Calculated properties

Formula  System  Method  Remark  Result
isolated Mo⁰–Ta⁰ atom pair  most stable electronic state found, E = 0 for the dissociated atoms  scalar-relativistic ωB97M-V  not checked against measurements  interaction energy at a separation of 0.35 Å 10260.2 eV; interaction energy at a separation of 0.4 Å 7028.0 eV; interaction energy at a separation of 0.45 Å 4919.5 eV; interaction energy at a separation of 0.5 Å 3458.1 eV; interaction energy at a separation of 0.6 Å 1817.6 eV; interaction energy at a separation of 0.7 Å 1031.4 eV
clean TiN(100) versus amorphous SiO2 with a surface OH density of 4.1 per nm²  initial uptake of MoCl5 after the inhibitor butanal (100 Pa; a full layer wherever it stays), precursor supplied at 10 Pa  transition-state theory on rev-vdW-DF2//r2SCAN+rVV10 (no better than guessing on published processes)  this method missed its lab check on sticking probabilities; first steps on ideal surfaces, not a film's selectivity; one patch of a glass that a learned potential made; the limits are for a further step that takes 1 s or no time; the slab has a lower form; this approach missed its lab check on selectivity; uptake on SiO2 may be too low; uptake on TiN(100) is rough  lower-bound log₁₀ uptake-rate ratio, TiN(100)/SiO2, at 250 °C -10.1; lower-bound log₁₀ uptake-rate ratio, TiN(100)/SiO2, at 400 °C -7.9; lower-bound log₁₀ uptake-rate ratio, TiN(100)/SiO2, at 550 °C -6.5; log10 of the TiN(100)/SiO2 uptake rate ratio, upper limit, at 250 °C -1.7; log10 of the TiN(100)/SiO2 uptake rate ratio, upper limit, at 400 °C -1.7; log10 of the TiN(100)/SiO2 uptake rate ratio, upper limit, at 550 °C -1.7